Computed values

According to DFT (r2SCAN), BaPd2Pb2 (space group #139) has a volume of 27 Å³ per atom.
According to DFT (r2SCAN), B4AsP3 (space group #215) has a volume of 12 Å³ per atom.